Computed values

GaVO4 in P2/c (at the lattice parameters of InVO4) was studied in GGA-PBEsol, where its lowest optical phonon at the zone centre (negative if imaginary) equals -76.35 cm⁻¹, its mean electronic relative permittivity equals 7.431 and its long-wavelength refractive index (mean over directions) equals 2.726.
Sr2CdP2 in Cmc21 was studied in LDA (remark: doubtful: it includes the strain energy of another functional's geometry), where its energy of formation equals -0.95 eV/atom.
Within rSCAN, D022 TaAl3 in I4/mmm (+2.25% [100]/[001] shear strain) is found to have a density of states within about 0.2 eV of the Fermi level of 0.149 states/eV per atom, an energy relative to the unstrained cell of 2.792 meV/atom and a shear stress of 2.549 GPa.
LaNi in C2/m was studied in r²SCAN, where its lattice constant a equals 7.039 Å, its lattice constant b equals 4.091 Å, its lattice constant c equals 7.664 Å, its density equals 6.247 g/cm³, its mean distance to the nearest neighbour equals 2.660 Å and its mean distance from Ni to its 3 nearest neighbours equals 2.354 Å.
Within optB88-vdW, Sc3CoAl3Ge2 in P-62m is found to have an energy of formation of -0.77 eV/atom.
La4Mg3Ga in R-3m (+3% strain along [1-100], no Poisson relaxation) was studied in r²SCAN, where its mean distance to the nearest neighbour equals 3.322 Å, its shortest distance from Mg to its first shell of neighbours equals 3.328 Å and its longest distance from Mg to its first shell of neighbours equals 4.076 Å.
Ga2SbN2As in P3m1 was studied in GGA-PBEsol, where its lowest optical phonon at the zone centre (negative if imaginary) equals 70.62 cm⁻¹.
Within TPSS, Ag2B2Te2SSe in C2 is found to have an energy of formation of 0.06 eV/atom.